DFT results

When Ge$_{5}$Si$_{10}$C in #156 (+1% biaxial strain in the (0001) plane) is calculated with GGA-PBEsol, the N(E) within ~0.4 eV of E$_{F}$ is 0.086 states/eV per atom, the total energy per atom referenced to zero strain is 2.421 meV atom⁻¹ and the ⟨σ$_{∥}$⟩ (tension positive) is 2.024 GPa. When As$_{3}$Al$_{5}$N$_{7}$P in #156 (on the lattice of In3Al5N7P) is calculated with GGA-PBEsol, the N(E) within ~0.4 eV of E$_{F}$ is 0.147 states/eV per atom. We ran rev-vdW-DF2 on ReSnNb$_{2}$Se$_{8}$ in #8 (remark: doubtful: the average over energy may be far from the value at the Fermi level itself, and can even change the other way) and found that its N(E) within ~0.4 eV of E$_{F}$ is 0.421 states/eV per atom. When Mo4Al2CN in P-31m (on the lattice of Ta4Al2CN) is calculated with r²SCAN, the N(E) within ~0.4 eV of E$_{F}$ is 0.733 states/eV per atom. We ran rev-vdW-DF2 on VHfSe$_{2}$Te$_{2}$ in #156 and found that its N(E) within ~0.4 eV of E$_{F}$ is 0.571 states/eV per atom, its spin polarization near the Fermi level is 53.80 % and its highest spin magnetic moment among all atomic sites is 1.311 Bohr magnetons. When NbS$_{2}$ in #194 (-3% uniaxial strain along [11-20], other dimensions held) is calculated with rVV10, the N(E) within ~0.4 eV of E$_{F}$ is 0.589 states/eV per atom, the total energy per atom referenced to zero strain is 9.418 meV atom⁻¹ and the uniaxial stress (+ tensile, − compressive) is -5.420 GPa. We ran r2SCAN-L on In3S4 in Fd-3m (+1% uniaxial strain along [001]) and found that its N(E) within ~0.4 eV of E$_{F}$ is 0.346 states/eV per atom. When SnCu$_{2}$Te$_{3}$ in #36 (-2% biaxial strain in the (001) plane) is calculated with GGA-PBEsol, the N(E) within ~0.4 eV of E$_{F}$ is 0.331 states/eV per atom, the total energy per atom referenced to zero strain is 6.818 meV atom⁻¹ and the ⟨σ$_{∥}$⟩ (tension positive) is -1.935 GPa. When TaCr2Mo8 in C2/m is calculated with r²SCAN, the N(E) within ~0.4 eV of E$_{F}$ is 0.595 states/eV per atom. We ran HSEsol on Ni$_{3}$CuAg$_{6}$Ru$_{6}$ in #42 (+2.25% shear strain between [001] and [100]) and found that its N(E) within ~0.4 eV of E$_{F}$ is 0.597 states/eV per atom. We ran rVV10 on ZrHf$_{4}$STe$_{9}$ in #8 and found that its N(E) within ~0.4 eV of E$_{F}$ is 0.280 states/eV per atom. We ran GGA-PBEsol on RuMnLaP$_{2}$ in #22 and found that its N(E) within ~0.4 eV of E$_{F}$ is 0.607 states/eV per atom and its ΔE vs. I$\bar{4}$m2 order is -19.19 meV atom⁻¹. We ran sX-LDA on Ti$_{2}$WMo$_{3}$C$_{6}$ in #164 and found that its N(E) within ~0.4 eV of E$_{F}$ is 0.394 states/eV per atom. When Al$_{8}$Ta$_{2}$W in #12 (-3% uniaxial strain along [001]) is calculated with OFR2, the N(E) within ~0.4 eV of E$_{F}$ is 0.379 states/eV per atom. We ran r2SCAN+D3(BJ) on Mo2Re2SSe7 in Cm (+0.8% uniaxial strain along [001]) and found that its N(E) within ~0.4 eV of E$_{F}$ is 0.177 states/eV per atom, its total energy per atom referenced to zero strain is 0.561 meV atom⁻¹ and its uniaxial stress (+ tensile, − compressive) is 1.131 GPa. We ran LDA on Ta$_{2}$HfC in #63 and found that its N(E) within ~0.4 eV of E$_{F}$ is 0.499 states/eV per atom.